Calculated properties

Within r2SCAN, MgMnS2 (Pnnm, No. 58) is found to have a heat of formation of -1.35 eV per atom. Within r2SCAN, V4MoC4 (I4/m, No. 87) is found to have an atomic volume of 10.0 A^3/atom. K2CuAuCl6 (P21/c, No. 14) was studied in r2SCAN+rVV10, where its atomic volume equals 24.7 A^3/atom. Within r2SCAN, TlCuHg2Te4 (I-4, No. 82) is found to have a total magnetic moment per atom of 0.00 Bohr magnetons per atom. Within r2SCAN+rVV10, CsLuF4 (P-3m1, No. 164) is found to have a crystal density of 6.09 g/cm3, a decomposition energy ΔEd (compound minus competing phases) of 76 meV atom⁻¹ and a crystal binding energy relative to isolated atoms of 5.41 eV per atom. Within r2SCAN, TaReOsSi (F-43m) is found to have a total magnetic moment per atom of 0.00 Bohr magnetons per atom. Within r2SCAN, KMo2Se4 (Pmm2, No. 25) is found to have a heat of formation of -0.80 eV per atom. Within r2SCAN, Nb2CuC MAX phase is found to have an atomic volume of 14.0 A^3/atom. Within r2SCAN+rVV10, LaI3 (P63/m, No. 176) is found to have an atomic volume of 39.4 A^3/atom. Within r2SCAN+U, Ba2BiCoO6 (C2, No. 5) is found to have a maximum local magnetic moment of 2.87 μ_B, a magnetization of 0.00 T and an energetic preference for ferromagnetism over the lowest-lying alternative ordering of -25 meV per magnetic atom. Y3SbSe6 (Pm, No. 6) was studied in r2SCAN+rVV10, where its heat of formation equals -1.66 eV per atom. Within r2SCAN+U, Cr2MoO6 (P42/mnm, No. 136) is found to have an incompressibility of 226 GPa. Within r2SCAN+U, CuCrF6 (P-1, No. 2) is found to have an atomic volume of 11.7 A^3/atom. Y3Se4 (I-43d, No. 220) was studied in PBE, where its total magnetic moment per atom equals 0.00 Bohr magnetons per atom. Th3Ni2RuAl3 (P-62m, No. 189) was studied in r2SCAN, where its total magnetic moment per atom equals 0.00 Bohr magnetons per atom. Within r2SCAN, BaIr2GeSi (P4/nmm, No. 129) is found to have a crystal density of 9.90 g/cm3, a decomposition energy ΔEd (compound minus competing phases) of 30 meV atom⁻¹, a crystal binding energy relative to isolated atoms of 5.76 eV per atom and a N(EF) of 0.21 per eV per atom. MnGeP2 (I-42d) was studied in r2SCAN+rVV10, where its maximum local magnetic moment equals 3.88 μ_B, its magnetization equals 0.00 T and its energetic preference for ferromagnetism over the lowest-lying alternative ordering equals -212 meV per magnetic atom. Experimentally, NaTl2MoF6 (Fm-3m) has a density of 6.45 g/cm³ (elpasolite, powder). Within PBE, NaTl2MoF6 (Fm-3m, No. 225) is found to have a crystal density of 6.30 g/cm3, a decomposition energy ΔEd (compound minus competing phases) of -17 meV atom⁻¹ and a crystal binding energy relative to isolated atoms of 4.05 eV per atom. CsAgSc2S4 (R-3m, No. 166) was studied in r2SCAN+rVV10, where its heat of formation equals -1.71 eV per atom. Zn4FeScO7 (R3m) was studied in r2SCAN+U, where its heat of formation equals -2.12 eV per atom. Within PBE, Ta2FeB2 (P4/mbm) is found to have a total magnetic moment per atom of 0.00 Bohr magnetons per atom. Li5O3(O2)4 (Imm2) was studied in r2SCAN (remark: the magnetic order is undecided), where its total magnetic moment per atom equals 0.31 Bohr magnetons per atom. rhombohedral B13C2 was studied in r2SCAN, where its heat of formation equals -0.09 eV per atom. LiVCrH6 (F-43m, No. 216) was studied in r2SCAN, where its crystal density equals 3.58 g/cm3 and its crystal binding energy relative to isolated atoms equals 2.69 eV per atom.